[harmonic transition-state theory on RPBE//rev-vdW-DF2] CH2CH* dissociation to C2H2* + H* at the (0001) surface of ruthenium: log₁₀ of the forward rate constant kf (s⁻¹) at 200 °C = 9.3, log₁₀ of the forward rate constant kf (s⁻¹) at 300 °C = 10.0, log₁₀ of the forward rate constant kf (s⁻¹) at 400 °C = 10.5, log10 of the reverse rate coefficient in s⁻¹ per surface site at 300 °C, for unit coverages of the reacting species = 5.2
[ωB97M-V//ωB97X-D3(BJ)] reaction of MoO2Cl2 with Si2H6 to form MoO2(SiH3)Cl and SiH3Cl in the gas phase (remark: not checked against measurements; DFT didn't confirm the whole path; part of the path wasn't followed, so the barrier may be higher): activation enthalpy ΔH‡ at 298 K relative to separated reactants (singlet pathway) = 119.7 kJ/mol